Simulation summary

thio-LISICON Li<sub>4</sub>GeS<sub>4</sub> by PBE => formation energy from the elements -1.07 eV atom⁻¹
zinc-blende aluminium phosphide by vdW-DF-cx => longitudinal sound speed 7.94 km/s, S-wave velocity V<sub>S</sub> 4.44 km/s, T<sub>D</sub> 532 K; vs expt.: Debye temperature 687 K (300 K)